Computed values

Calculations on Rb2Mn3S4 in Ibam with r2SCAN+rVV10 yield an isochoric specific heat capacity (298 K) of 0.449 J/(g K).